* amorphous ternary oxide containing indium and gallium in a mole ratio of 2 to 1, H atom (neighbours In at 1.83 Å (which has 4 O); nearest O at 2.41 and 2.62 Å; H at 1.44 Å) at two interstitial H from a split H2 (charge 0; as one H on metal and a hydroxyl; the metals nearest to either H are In at 1.8 Å, Ga at 2.6 Å, In at 2.7 Å, In at 2.7 Å and In at 2.8 Å): HSE06 on r²SCAN geometries (remark: such values missed their lab check, which had only other elements; a learned potential made the glass) ²H quadrupolar coupling constant (C_Q) 0.041 MHz, quadrupole asymmetry parameter η 0.34
* amorphous ternary oxide containing indium and gallium in a mole ratio of 1 to 5, H atom (neighbours Ga at 1.59 Å (which has 3 O), Ga at 2.02 Å (4 O); nearest O at 2.35 and 2.50 Å) at an O vacancy holding two H (charge +2; as one H on metal and a hydroxyl; the missing O was bonded to 3 Ga; nearest metals Ga at 1.8 Å, Ga at 2.1 Å, Ga at 2.1 Å, Ga at 3.1 Å and Ga at 3.6 Å): r²SCAN (remark: such values missed their lab check, which had only other elements; a learned potential made the glass) ²H quadrupolar coupling constant (C_Q) 0.074 MHz, quadrupole asymmetry parameter η 0.33
* amorphous In-Ga-Zn oxide (In:Ga:Zn = 2:1:2), H atom (neighbours Ga at 1.58 Å (which has 3 O), Zn at 1.89 Å (4 O); nearest O at 2.71 and 2.74 Å) at an O vacancy holding one H (charge -1; as H on metal; the missing O was bonded to 1 Ga and 3 Zn; nearest metals Zn at 1.7 Å, Ga at 2.1 Å, Zn at 2.5 Å, Zn at 2.8 Å and In at 2.8 Å): HSE06 on r²SCAN geometries (remark: such values missed their lab check, which had only other elements; a learned potential made the glass; it may ionize in a larger cell; metals trap two of the electrons, and in HSE06 such forms are almost never as stable as charge +1) ²H quadrupolar coupling constant (C_Q) 0.083 MHz, quadrupole asymmetry parameter η 0.18
* amorphous 1:4:1 indium-gallium-zinc oxide, H atom (of a hydroxyl; nearest O at 0.983 and 1.86 Å; its O has Ga at 1.97 Å (which has 4 O), Ga at 1.97 Å (5 O)) at interstitial H (charge +1; as a hydroxyl; nearest metals Ga at 2.4 Å, Ga at 2.4 Å, Ga at 2.7 Å, In at 3.1 Å and Ga at 3.1 Å): HSE06 on r²SCAN geometries (remark: such values missed their lab check, which had only other elements; a learned potential made the glass) ²H quadrupolar coupling constant (C_Q) 0.239 MHz, quadrupole asymmetry parameter η 0.14